| Compound | Space group | Case | Method | Result |
|---|---|---|---|---|
| thallium bromide (TlBr) | - | two-dimensional (2D) nanosheet, +3.2% in-plane biaxial strain | HSE06@PBE | calculated band gap 3.95 eV |
| Hf3SnO8 | Immm, no. 71 | - | PBEsol | volume 12.3 Å³ per atom |
| La2Y2Si3 | P-6m2 | at 1.5 GPa | r2SCAN | density of states within about 0.2 eV of the Fermi level 0.966 states/eV per atom |
| Hg2Al3InSe8 | C2, no. 5 | - | PET-MAD-S 1.6 (machine-learned potential) | formation energy -0.77 eV per atom |